Task: estimate the r²SCAN+rVV10 result for the (001) surface plane of GeS$_{2}$ in P4$_{2}$/nmc, #137.
Answer: IP 6.28 eV

Task: estimate the r²SCAN+rVV10 result for the (100) surface plane of ZnSb$_{2}$ in P2$_{1}$/c, #14.
Answer: IP 4.50 eV

Task: estimate the r²SCAN+rVV10 result for the (100) surface plane of MgHg$_{2}$Se$_{3}$ in Cmc2$_{1}$, #36.
Answer: IP 6.02 eV

Q: What does r²SCAN+rVV10 give for the (001) surface plane of RbPrZnS$_{3}$ in Pnma, #62 (remark: 4f levels left out)?
A: The IP is 3.74 eV.

Q: What does DFT (r2SCAN) give for the (102) surface plane of HgAl$_{2}$SiAs$_{4}$ in I$\bar{4}$2m, #121?
A: The IP is 5.41 eV.

Task: estimate the DFT (r2SCAN) result for the (001) surface plane of Ca$_{2}$OBr$_{2}$ in Pnma, #62.
Answer: IP 6.42 eV

Q: What does DFT (r2SCAN) give for the (111) surface of Sr2HgGe in Fm-3m?
A: The IP is 2.59 eV.

Q: What does r²SCAN+rVV10 give for the (001) surface plane of TlNbSe$_{3}$ in P2$_{1}$2$_{1}$2$_{1}$, #19?
A: The IP is 5.32 eV.

Task: estimate the r²SCAN+rVV10 result for the (31$\bar{2}$) surface plane of LiMg$_{2}$Sc$_{2}$AsS$_{4}$ in C2/m, #12.
Answer: IP 4.81 eV

Task: estimate the DFT (r2SCAN) result for the (010) surface plane of ZnAl$_{3}$As$_{3}$S in Pmn2$_{1}$, #31.
Answer: IP 5.49 eV

Task: estimate the DFT-LDA result for the (110) surface plane of c-BN.
Answer: IP 6.94 eV

Q: What does r²SCAN+rVV10 give for the (10$\bar{1}$1) surface plane of Ge$_{2}$TeO$_{6}$ in P$\bar{3}$1m, #162?
A: The IP is 6.31 eV.

Q: What does r²SCAN+rVV10 give for the (010) surface of CdBe2Te3 in Cc?
A: The IP is 5.41 eV.

Task: estimate the r²SCAN+U result for the (11$\bar{2}$0) surface plane of YNi$_{4}$In$_{3}$O$_{14}$ in R$\bar{3}$m, #166 (NM calculation).
Answer: IP 5.20 eV

Q: What does r²SCAN+rVV10 give for the (10$\bar{1}$0) surface plane of HP-Bi$_{2}$O$_{3}$?
A: The IP is 5.55 eV.

Q: What does DFT (r2SCAN) give for the (100) surface plane of AlBO$_{3}$ in P2$_{1}$/c, #14?
A: The IP is 7.27 eV.

Task: estimate the DFT (PBEsol) result for the (0001) surface plane of Tm$_{3}$O$_{4}$F in R$\bar{3}$m, #166 (remark: 4f levels left out).
Answer: IP 6.48 eV

Q: What does DFT (r2SCAN) give for the (100) surface of HgS2 in Pa-3?
A: The IP is 5.08 eV.

Task: estimate the DFT (r2SCAN) result for the (0001) surface plane of In$_{2}$TeO$_{6}$ in P312, #149.
Answer: IP 8.12 eV

Q: What does r²SCAN+rVV10 give for the (01-18) surface of NaAgIn2Se4 in R-3m?
A: The IP is 5.27 eV.

Q: What does r²SCAN+rVV10 give for the (001) surface plane of KGaS$_{2}$ in C2/c, #15?
A: The IP is 5.56 eV.

Task: estimate the DFT (r2SCAN) result for the (100) surface plane of MnGe$_{2}$O$_{6}$ in Pnnm, #58.
Answer: IP 8.51 eV

Q: What does DFT (r2SCAN) give for the (11$\bar{1}$) surface plane of ScNbO$_{4}$ in P2$_{1}$/c, #14?
A: The IP is 7.76 eV.

Q: What does DFT (r2SCAN) give for the (010) surface plane of LaYSn$_{2}$O$_{7}$ in Imma, #74?
A: The IP is 5.56 eV.